PET-MAD-S 1.6+D3(BJ) (machine-learned potential) run on GaAl5N6 (space group P3m1, #156) finished: formation energy per atom = -1.53 eV atom⁻¹
PET-OMat-S (machine-learned potential) run on ScTaGe4 (space group F222, #22), +0.8% uniaxial strain along [100] finished: energy relative to the unstrained structure = 0.672 meV/atom, uniaxial stress σ (positive in tension) = 1.530 GPa